PBEsol predicts that HfZrTiGeO8 (space group I-4) (remark: doubtful: the cell and its end members may not have kept one structure) has an enthalpy of mixing ΔH_mix from the I-4 end members HfZrTi2O8 and HfZrGe2O8 of -9.115 meV atom⁻¹.